Calculated properties

amorphous In-Ga-Zn oxide (In:Ga:Zn = 2:1:2), O atom (bonded to 2 In and 1 Ga; to 2 In, 1 Ga and 1 Zn without the defect; 2.79 Å from the defect) at an O vacancy holding one H (charge -1; as H on metal; the missing O was bonded to 3 In and 1 Ga; nearest metals Ga at 1.8 Å, In at 2.2 Å, In at 2.4 Å, In at 2.5 Å and Ga at 3.4 Å)
functional: r2SCAN
remark: such values missed their lab check; a learned potential made the glass; it may ionize in a larger cell; metals trap two of the electrons, and in HSE06 such forms are almost never as stable as charge +1
¹⁷O C_Q: 3.43 MHz
asymmetry parameter of the nuclear quadrupole interaction: 0.33

amorphous In-Ga oxide (In:Ga = 1:1), O atom (bonded to 1 In and 2 Ga; 2.63 Å from the defect) at interstitial H (charge -1; as H on metal; nearest metals Ga at 1.5 Å, In at 2.3 Å, Ga at 3.2 Å, In at 3.3 Å and Ga at 3.3 Å)
functional: LAK on r²SCAN geometries
remark: such values missed their lab check; a learned potential made the glass; usually not the lowest form at this charge
¹⁷O C_Q: 3.89 MHz

low-density amorphous InGaZnO₄ (5.53 g/cm³), O atom (bonded to 2 In and 1 Zn; 3.16 Å from the defect) at an O vacancy holding two H (charge 0; as two H on metals; the missing O was bonded to 3 In and 1 Ga; nearest metals Ga at 1.9 Å, In at 2.3 Å, In at 2.4 Å, In at 2.8 Å and Zn at 3.3 Å)
functional: r2SCAN
remark: such values missed their lab check; a learned potential made the glass; includes a lasting rearrangement of the glass
¹⁷O C_Q: 5.41 MHz
asymmetry parameter of the nuclear quadrupole interaction: 0.29

amorphous Ga-Zn-O with Ga:Zn = 1:2, O atom (bonded to 1 Ga and 2 Zn; 3.84 Å from the defect) at an O vacancy (charge 0; the missing O was bonded to 4 Zn; nearest metals Zn at 1.7 Å, Zn at 1.8 Å, Zn at 2.0 Å, Zn at 3.1 Å and Zn at 3.3 Å)
functional: LAK on r²SCAN geometries
remark: such values missed their lab check; a learned potential made the glass
¹⁷O C_Q: 4.47 MHz

a-In–Ga–Zn–O with cation ratio In:Ga:Zn = 3:1:2, O atom (neighbours In at 2.05 Å (which has 5 O), In at 2.09 Å (6 O), In at 2.13 Å (6 O); 2.41 Å from the defect) at interstitial H (charge -1; as H on metal; nearest metals Zn at 1.7 Å, In at 1.9 Å, In at 2.2 Å, In at 2.8 Å and In at 3.2 Å)
functional: LAK on r²SCAN geometries
remark: such values missed their lab check; a learned potential made the glass; usually not the lowest form at this charge
¹⁷O C_Q: 2.67 MHz
asymmetry parameter of the nuclear quadrupole interaction: 0.48

amorphous In-Ga-Zn oxide (In:Ga:Zn = 2:3:1), O atom (bonded to 4 In; 3.73 Å from the defect) at an O vacancy (charge +2; the missing O was bonded to 2 In, 1 Ga and 1 Zn; nearest metals In at 2.3 Å, In at 2.6 Å, Zn at 2.7 Å, Ga at 2.7 Å and In at 3.4 Å)
functional: LAK on r²SCAN geometries
remark: such values missed their lab check; a learned potential made the glass
¹⁷O C_Q: -1.59 MHz

amorphous Ga-Zn-O with Ga:Zn = 1:5, O atom (bonded to 1 Ga and 3 Zn at 1.89 to 2.10 Å), defect-free, melt-quenched sample 7
functional: HSE06 on r²SCAN geometries
remark: such values missed their lab check; a learned potential made the glass
¹⁷O C_Q: -1.73 MHz

amorphous In-Zn oxide (In:Zn = 2:1), O atom (bonded to 3 In and 1 Zn; 2.47 Å from the defect) at an O vacancy with one H 3.3 Å away (charge -1; as H on metal; the missing O was bonded to 3 In and 1 Zn; the metals nearest to the vacant site are In at 1.8 Å, In at 1.9 Å, In at 2.0 Å, In at 3.4 Å and In at 3.5 Å)
functional: r2SCAN
remark: such values missed their lab check; a learned potential made the glass; metals trap two of the electrons, and in HSE06 such forms are almost never as stable as charge +1
¹⁷O C_Q: 3.50 MHz
asymmetry parameter of the nuclear quadrupole interaction: 0.77

amorphous Ga-Zn oxide (Ga:Zn = 5:1), O atom (bonded to 3 Ga; to 2 Ga and 1 Zn without the defect; 3.01 Å from the defect) at an O vacancy (charge +2; the missing O was bonded to 3 Ga; nearest metals Ga at 2.6 Å, Ga at 2.7 Å, Ga at 2.8 Å, Ga at 3.0 Å and Ga at 3.4 Å)
functional: r2SCAN
remark: such values missed their lab check; a learned potential made the glass
¹⁷O C_Q: 4.44 MHz
asymmetry parameter of the nuclear quadrupole interaction: 0.82

amorphous In-Ga-O with In:Ga = 1:2, O atom (bonded to 1 In and 2 Ga; 3.60 Å from the defect) at an O vacancy (charge +2; the missing O was bonded to 2 In and 1 Ga; nearest metals In at 1.6 Å, Ga at 2.6 Å, In at 2.6 Å, Ga at 3.1 Å and Ga at 3.6 Å)
functional: r2SCAN
remark: such values missed their lab check; a learned potential made the glass; includes a lasting rearrangement of the glass
¹⁷O C_Q: 5.48 MHz
asymmetry parameter of the nuclear quadrupole interaction: 0.50

amorphous In-Ga-O with In:Ga = 1:5, O atom (bonded to 4 Ga; to 3 Ga without the defect; 3.50 Å from the defect) at an O vacancy with one H 3.2 Å away (charge -1; as H on metal; the missing O was bonded to 3 Ga; the metals nearest to the vacant site are Ga at 1.6 Å, In at 1.8 Å, Ga at 2.1 Å, Ga at 3.1 Å and Ga at 3.4 Å)
functional: HSE06 on r²SCAN geometries
remark: such values missed their lab check; a learned potential made the glass; metals trap two of the electrons, and in HSE06 such forms are almost never as stable as charge +1
¹⁷O C_Q: 2.64 MHz

amorphous Ga-Zn oxide (Ga:Zn = 2:1), O atom (bonded to 3 Zn; 3.77 Å from the defect) at interstitial H (charge -1; as H on metal; nearest metals Zn at 1.6 Å, Ga at 1.8 Å, Ga at 2.9 Å, Zn at 3.1 Å and Zn at 3.2 Å)
functional: HSE06 on r²SCAN geometries
remark: such values missed their lab check; a learned potential made the glass; usually not the lowest form at this charge
¹⁷O C_Q: 5.66 MHz

a-In–Ga–Zn–O with cation ratio In:Ga:Zn = 3:2:1, O atom (bonded to 3 In and 1 Ga; 3.61 Å from the defect) at an O vacancy holding one H (charge -1; as H on metal; the missing O was bonded to 2 In and 1 Ga; nearest metals Ga at 1.7 Å, In at 1.8 Å, In at 2.2 Å, Ga at 3.1 Å and Ga at 3.4 Å)
functional: LAK on r²SCAN geometries
remark: such values missed their lab check; a learned potential made the glass; it may ionize in a larger cell; metals trap two of the electrons, and in HSE06 such forms are almost never as stable as charge +1
¹⁷O C_Q: -1.90 MHz

a-In–Ga–Zn–O with cation ratio In:Ga:Zn = 5:1:3, O atom (bonded to 1 In, 1 Ga and 1 Zn; 2.70 Å from the defect) at an O vacancy holding one H (charge -1; as H on metal; the missing O was bonded to 4 In; nearest metals In at 1.7 Å, In at 1.8 Å, In at 2.2 Å, In at 2.4 Å and Zn at 3.2 Å)
functional: r2SCAN
remark: such values missed their lab check; a learned potential made the glass; it may ionize in a larger cell; metals trap two of the electrons, and in HSE06 such forms are almost never as stable as charge +1
¹⁷O C_Q: 4.64 MHz
asymmetry parameter of the nuclear quadrupole interaction: 0.32

amorphous Ga-Zn oxide (Ga:Zn = 1:1), O atom (bonded to 2 Ga and 1 Zn; 3.25 Å from the defect) at an O vacancy holding one H (charge +1; as H on metal; the missing O was bonded to 1 Ga and 3 Zn; nearest metals Zn at 1.9 Å, Zn at 1.9 Å, Ga at 2.0 Å, Zn at 2.4 Å and Zn at 3.7 Å)
functional: r2SCAN
remark: such values missed their lab check; a learned potential made the glass; the sign means little, as η is near 1
¹⁷O C_Q: 4.42 MHz
asymmetry parameter of the nuclear quadrupole interaction: 0.95

amorphous In-Ga-Zn oxide (In:Ga:Zn = 1:1:4), O atom (bonded to 1 In and 3 Zn at 1.92 to 2.30 Å), defect-free, quenched sample 5
functional: r2SCAN
remark: such values missed their lab check; a learned potential made the glass
¹⁷O C_Q: -2.03 MHz
asymmetry parameter of the nuclear quadrupole interaction: 0.41

a-In–Ga–Zn–O with cation ratio In:Ga:Zn = 1:4:1, O atom (bonded to 2 In and 2 Ga at 1.82 to 2.22 Å), defect-free, melt-quenched sample 3
functional: HSE06 on r²SCAN geometries
remark: such values missed their lab check; a learned potential made the glass
¹⁷O C_Q: -2.27 MHz

amorphous In-Ga-Zn oxide (In:Ga:Zn = 1:2:1), O atom (bonded to 1 In, 1 Ga and 1 Zn; 3.01 Å from the defect) at interstitial H (charge +1; as a hydroxyl; nearest metals Ga at 2.4 Å, Ga at 2.5 Å, Zn at 2.9 Å, In at 3.1 Å and Ga at 3.2 Å)
functional: HSE06 on r²SCAN geometries
remark: such values missed their lab check; a learned potential made the glass
¹⁷O C_Q: 4.26 MHz

a-Ga₂O₃, O atom (bonded to 3 Ga; 3.65 Å from the defect) at an O vacancy holding one H (charge -1; as H on metal; the missing O was bonded to 3 Ga; nearest metals Ga at 1.4 Å, Ga at 1.5 Å, Ga at 2.6 Å, Ga at 2.8 Å and Ga at 3.4 Å)
functional: HSE06 on r²SCAN geometries
remark: such values missed their lab check; a learned potential made the glass; the structure isn't a minimum in HSE06; metals trap two of the electrons
¹⁷O C_Q: 6.67 MHz

a-In–Ga–Zn–O with cation ratio In:Ga:Zn = 2:1:3, O atom (bonded to 2 Ga and 1 Zn at 1.83 to 1.89 Å), defect-free, melt-quenched sample 6
functional: HSE06 on r²SCAN geometries
remark: such values missed their lab check; a learned potential made the glass
¹⁷O C_Q: 5.36 MHz

amorphous In-Zn-O with In:Zn = 1:5, O atom (bonded to 4 Zn; 2.85 Å from the defect) at an O vacancy holding two H (charge +2; as one H on metal and a hydroxyl; the missing O was bonded to 2 In and 2 Zn; nearest metals Zn at 1.9 Å, Zn at 1.9 Å, In at 2.6 Å, In at 2.9 Å and Zn at 3.3 Å)
functional: r2SCAN
remark: such values missed their lab check; a learned potential made the glass; the sign means little, as η is near 1
¹⁷O C_Q: -2.50 MHz
asymmetry parameter of the nuclear quadrupole interaction: 0.98

a-In–Ga–Zn–O with cation ratio In:Ga:Zn = 1:1:2, O atom (bonded to 1 In, 1 Ga and 1 Zn; 3.65 Å from the defect) at an O vacancy with one H 3.4 Å away (charge -1; as H on metal; the missing O was bonded to 1 Ga and 3 Zn; the metals nearest to the vacant site are Zn at 1.5 Å, Ga at 1.6 Å, Zn at 2.8 Å, Zn at 3.3 Å and Zn at 3.4 Å)
functional: HSE06 on r²SCAN geometries
remark: such values missed their lab check; a learned potential made the glass; metals trap two of the electrons, and in HSE06 such forms are almost never as stable as charge +1
¹⁷O C_Q: 3.26 MHz

a-In–Ga–Zn–O with cation ratio In:Ga:Zn = 2:1:1, O atom (bonded to 1 In, 1 Ga and 1 Zn; 3.95 Å from the defect) at an O vacancy holding one H (charge -1; as H on metal; the missing O was bonded to 1 Ga and 2 Zn; nearest metals Zn at 1.6 Å, Ga at 1.6 Å, Zn at 2.6 Å, Zn at 2.7 Å and Zn at 3.4 Å)
functional: LAK on r²SCAN geometries
remark: such values missed their lab check; a learned potential made the glass; it may ionize in a larger cell; metals trap two of the electrons, and in HSE06 such forms are almost never as stable as charge +1
¹⁷O C_Q: 4.82 MHz

amorphous In-Zn-O with In:Zn = 5:1, O atom (bonded to 3 In and 1 Zn at 2.12 to 2.35 Å), defect-free, melt-quenched sample 4
functional: HSE06 on r²SCAN geometries
remark: such values missed their lab check; a learned potential made the glass
¹⁷O C_Q: -3.48 MHz